r²SCAN gives triclinic Fe2Co3Pt (space group P-1) a ΔH_f of -0.09 eV/atom.